First-principles data

When one Ta atom on free-standing monolayer 1H-MoSe2 with two neighbouring empty Se columns is calculated with RPBE on r2SCAN+rVV10 geometries (remark: the same calculation in r2SCAN+rVV10 missed its lab check), the energy relative to the free atom (at the transition state for passing through) is -5.73 eV and the energy relative to an adatom on the pristine sheet (at the transition state for passing through) is -4.03 eV.

We ran rev-vdW-DF2 on r2SCAN+rVV10 geometries on one Hf atom on an unsupported 1H-MoS2 monolayer in which a single Mo is replaced with Re (remark: the same calculation in r2SCAN+rVV10 missed its lab check) and found that its energy relative to the free atom (at the transition state for passing through) is -2.05 eV and its energy relative to an adatom on the pristine sheet (at the transition state for passing through) is 0.57 eV.

When one C atom on free-standing monolayer 1H-WS2 with two S vacancies, one in each face and as close as they can be is calculated with r2SCAN+rVV10 (remark: r2SCAN+rVV10 missed the one such barrier measured; bonds of the sheet break open), the energy relative to the free atom (at the transition state for passing through) is -7.48 eV and the energy relative to an adatom on the pristine sheet (at the transition state for passing through) is -5.73 eV.

We ran r2SCAN+rVV10 on single Cl atom on free-standing h-BN (monolayer), four-atom vacancy of one N and its three neighbours, 6 rim atoms → O (remark: r2SCAN+rVV10 missed the one such barrier measured) and found that its energy relative to the free atom (at the transition state for passing through) is 0.84 eV, its energy relative to ½ Cl2 (at the transition state for passing through) is 2.13 eV and its energy relative to an adatom on the pristine sheet (at the transition state for passing through) is 1.47 eV.

When one Cl atom on free-standing graphene with a six-atom hole (one ring) is calculated with r2SCAN+rVV10 (remark: not checked against measurements; roughly relaxed, and needn't be a minimum or a saddle), the energy relative to the free atom (held at the neck of the widest channel) is -1.81 eV.

We ran r2SCAN+rVV10 on one Hf atom on free-standing monolayer 1H-WSe2 with O in place of one Se of the upper face (remark: this method missed its lab check; the top is a crossing of two electronic states; the highest hop lies on one face, not in the crossing) and found that its energy relative to the free atom (at the transition state for passing through) is -1.48 eV, its energy relative to bulk Hf (at the transition state for passing through) is 5.20 eV and its energy relative to an adatom on the pristine sheet (at the transition state for passing through) is 0.29 eV.

When one P atom on free-standing monolayer h-BN with a single B vacancy whose 3 rim atoms are replaced by O is calculated with r2SCAN+rVV10 (remark: r2SCAN+rVV10 missed the one such barrier measured; bonds of the sheet break open), the energy relative to the free atom (at the transition state for passing through) is 2.17 eV and the energy relative to an adatom on the pristine sheet (at the transition state for passing through) is 2.31 eV.

We ran rev-vdW-DF2 on r2SCAN+rVV10 geometries on one calcium atom on an unsupported 1H-WSe2 monolayer with two neighbouring columns of selenium removed (remark: the same calculation in r2SCAN+rVV10 missed its lab check; an electronic state is unsure; the highest hop lies on one face, not in the crossing) and found that its energy relative to the free atom (at the transition state for passing through) is -1.22 eV and its energy relative to an adatom on the pristine sheet (at the transition state for passing through) is -0.57 eV.

We ran RPBE-D3(0) on r2SCAN+rVV10 geometries on one Si atom on free-standing graphene with a trivacancy (remark: r2SCAN+rVV10 missed the one such barrier measured; bonds of the sheet break open; the top is no saddle, but the path's highest minimum; partly strain, at r2SCAN+rVV10's lattice constant) and found that its energy relative to the free atom (at the transition state for passing through) is -6.93 eV and its energy relative to an adatom on the pristine sheet (at the transition state for passing through) is -6.50 eV.

We ran rev-vdW-DF2 on r2SCAN+rVV10 geometries on one Re atom on a substrate-free 1H-MoSe2 single layer with an isolated Se vacancy in the upper atomic plane of Se (remark: the same calculation in r2SCAN+rVV10 missed its lab check; the top is a crossing of two electronic states) and found that its energy relative to the free atom (at the transition state for passing through) is -1.24 eV and its energy relative to an adatom on the pristine sheet (at the transition state for passing through) is 0.16 eV.

We ran RPBE on r2SCAN+rVV10 geometries on one Sc atom on defect-free freestanding single-layer InSe (remark: the same calculation in r2SCAN+rVV10 missed its lab check) and found that its energy relative to the free atom (at the transition state for passing through) is -1.67 eV.

We ran rev-vdW-DF2 on r2SCAN+rVV10 geometries on Ca adatom on a free-standing 1T-HfSe2 monolayer with a nearest-neighbour Se divacancy across the layer, one vacancy in the top and one in the bottom face (remark: the same calculation in r2SCAN+rVV10 missed its lab check; may not be converged; the empty opening is metastable) and found that its energy relative to the free atom (at the transition state for passing through) is -1.50 eV and its energy relative to an adatom on the pristine sheet (at the transition state for passing through) is 1.73 eV.

We ran HSE06+rVV10 on r2SCAN+rVV10 geometries on isolated Sr atom on a suspended pristine 1T-HfS2 monolayer (remark: the same calculation in r2SCAN+rVV10 missed its lab check; may not be converged) and found that its energy relative to the free atom (at the transition state for passing through) is 2.87 eV.

When one Re atom on free-standing monolayer 1H-MoS2 with Re in place of one Mo is calculated with rev-vdW-DF2 on r2SCAN+rVV10 geometries (remark: the same calculation in r2SCAN+rVV10 missed its lab check), the energy relative to the free atom (at the transition state for passing through) is -1.37 eV and the energy relative to an adatom on the pristine sheet (at the transition state for passing through) is 0.49 eV.

When one S atom on suspended monolayer hexagonal BN with a 21.8° tilt boundary composed of pentagon and heptagon rings that has B–B bonds (the relaxed defect's two sides differ, and one is called the upper) is calculated with rev-vdW-DF2 on r2SCAN+rVV10 geometries (remark: r2SCAN+rVV10 missed the one such barrier measured; bonds of the sheet break open; partly strain, at r2SCAN+rVV10's lattice constant), the energy relative to the free atom (at the transition state for passing through) is 1.07 eV and the energy relative to an adatom on the pristine sheet (at the transition state for passing through) is 2.04 eV.

We ran HSE06+rVV10 on r2SCAN+rVV10 geometries on isolated Nb atom on a suspended pristine 1T-PtS2 monolayer (remark: the same calculation in r2SCAN+rVV10 missed its lab check) and found that its energy relative to the free atom (at the transition state for passing through) is -3.89 eV.